DFT (r2SCAN) gives Pd at the fcc Cu Σ7(111) twist grain boundary (one solute per 1.16 nm² of GB, occupying the most loosely packed Cu site) (remark: this method missed its lab check) a segregation energy from a substitutional site in bulk Cu (negative if bound) of -0.02 eV.